{"compound": "BiSb3Ge2O10", "space_group": "P1", "method": "HSE06 hybrid DFT", "remark": "doubtful: it includes the strain energy of another functional's geometry", "ΔE_mix vs. Cmc21 Bi₂GeO₅ and Cmc21 Sb₂GeO₅ [meV/atom]": -7.342}